First-principles data

We ran r2SCAN on Ta3VC4 (Pm-3m, cubic) (+1.6% uniaxial strain along [001], other dimensions held) and found that its DOS near EF (about ±0.2 eV) is 0.447 states/eV per atom, its strain energy Es is 4.816 meV per atom and its σ_uniaxial (tensile > 0) is 9.218 GPa. We ran HSE06 on ordered TiIn0.5Al0.5 (P4/mmm, tetragonal) (-0.8% biaxial strain in the (100) plane) and found that its mean atomic volume is 17.2 Å3/atom. When HfTi2S6 (P-31m, trigonal) is calculated with rev-vdW-DF2, the GH is 30.09 GPa, the Hill-averaged Young's modulus is 72.65 GPa, the elastic constant C11 is 147.1 GPa, the elastic constant C12 is 30.06 GPa and the elastic constant C13 is 9.64 GPa. Measurements on URh2Si2 (ThCr2Si2 type, I4/mmm) find an ordered moment of 1.95 μB (for U). We ran TM on URh2Si2 (Fmmm, orthorhombic) and found that its DOS near EF (about ±0.4 eV) is 0.928 states/eV per atom and its max. atomic spin moment ms is 1.925 μB. We ran r2SCAN on MnPd2 (Cmcm, orthorhombic) (remark: not the ground state) and found that its magnetization M is 1.57 μB/atom. We ran PBEsol on Sn4Si7C (Pm, monoclinic) (-2% biaxial strain in the (010) plane) and found that its mean atomic volume is 21.6 Å3/atom. We ran PBEsol on AgAuCu2In8 (I4/mmm, tetragonal) and found that its calculated electronic band gap is 0.00 eV. When La3CuSiS7 (P63, hexagonal) is calculated with HSE06, the calculated smallest direct gap is 2.847 eV. When In2Al4As3P3 (P3m1, trigonal) (-0.75% biaxial strain in the (0001) plane) is calculated with HSE06, the CBM effective mass is 0.33 m_0. We ran HSE06 on Be3Pb4S3Se4 (R3m, rhombohedral) and found that its calculated electronic band gap is 0.56 eV. We ran MACE-MPA-0 (machine-learned potential) on CdHg2ZnTe4 (R3m, rhombohedral) and found that its mean atomic volume is 35.1 Å3/atom. We ran MACE-MPA-0 (machine-learned potential) on SrZn2YTe4 (P2/m, monoclinic) and found that its lowest ω_opt(Γ) (< 0 if imaginary) is -57.38 1/cm. When Li2TaO3 (C2/m, monoclinic) (Imm2 order) is calculated with LDA, the DOS near EF (about ±0.4 eV) is 0.187 states/eV per atom. When C10H12N2 (P21/c, monoclinic) (at 1.5 GPa) is calculated with CAM-B3LYP, the calculated electronic band gap is 7.86 eV. When 2Ha-TaSe2 (+2.4% uniaxial strain along [1-100], other dimensions held) is calculated with HSE06+D3(BJ), the DOS near EF (about ±0.2 eV) is 0.645 states/eV per atom, the strain energy Es is 6.515 meV per atom and the σ_uniaxial (tensile > 0) is 4.185 GPa. When C6H4N2O (P21/c) (at 2 GPa) is calculated with r²SCAN+D4, the CBM effective mass is 3.35 m_0. When C27H20OS2 (P-1, triclinic) is calculated with HSE06+D3, the calculated electronic band gap is 2.55 eV. When AsOF (Cc) (at 8 GPa) is calculated with r²SCAN+D3(BJ), the CBM effective mass is 0.87 m_0. We ran PBEsol on Pt5Cu7 (Cm, monoclinic) (-1.5% biaxial strain in the (001) plane) and found that its mean atomic volume is 12.9 Å3/atom. When VCo2PdN (P4/mmm, tetragonal) is calculated with MGGAC, the DOS near EF (about ±0.2 eV) is 0.589 states/eV per atom, the electron spin polarization in an energy window around EF is 4.52 % and the max. atomic spin moment ms is 1.812 μB. We ran r2SCAN on ordered CdS0.8Se0.2 (I4/m, tetragonal) and found that its calculated electronic band gap is 0.53 eV. When Ta4Ir (I4/m, tetragonal) is calculated with BEEF-vdW, the calculated electronic band gap is 0.00 eV. We ran r2SCAN on Ti6NiAl (Pm-3) (-1% biaxial strain in the (001) plane) and found that its DOS near EF (about ±0.2 eV) is 1.250 states/eV per atom, its strain energy Es is 2.096 meV per atom and its mean in-plane normal stress in the tension-positive convention is -2.186 GPa. We ran r2SCAN on SrYCuS2Se (Cmcm, orthorhombic) and found that its formation enthalpy is -1.90 eV/atom. When TaCr2BC (Pmc21, orthorhombic) is calculated with PBEsol, the lowest ω_opt(Γ) (< 0 if imaginary) is 41.43 1/cm. When Au6Al (R-3) (at 5 GPa) is calculated with PBEsol, the reflectance at 589 nm is 76.14 %, the extinction coefficient κ (λ = 589 nm) is 3.454, the n at 193 nm is 1.542 and the extinction coefficient κ (λ = 193 nm) is 1.625. We ran r2SCAN on InAl5P2As4 (P3m1, trigonal) (-0.5% biaxial strain in the (0001) plane) and found that its absorption edge at α = 10 μm⁻¹ is 3.010 eV, its reflectance at 589 nm is 28.22 %, its n at 589 nm is 3.265, its extinction coefficient κ (λ = 589 nm) is 0.074, its n at 193 nm is 1.519 and its extinction coefficient κ (λ = 193 nm) is 2.820. We ran r2SCAN on PbZnSe2 (I-42d) and found that its formation enthalpy is -0.60 eV/atom. When LiN3 (R-3m, rhombohedral) (+3.38% shear strain between [0001] and [1-100]) is calculated with PBEsol, the strain energy Es is -0.549 meV per atom and the τ is -0.397 GPa. When Re2Co3Zn (P-3m1, trigonal) is calculated with SevenNet-0 (machine-learned potential) (remark: doubtful: this method may have relaxed the cell to another structure than the given one), the lowest ω_opt(Γ) (< 0 if imaginary) is 37.76 1/cm. We ran N12 on Nb3Ru4Zn (R-3m, rhombohedral) and found that its mean atomic volume is 15.0 Å3/atom. We ran Stillinger-Weber (force field) on ordered Cd0.5Zn0.5S (P3m1, trigonal) (-1% biaxial strain in the (0001) plane) and found that its strain energy Es is 2.162 meV per atom and its mean in-plane normal stress in the tension-positive convention is -1.570 GPa.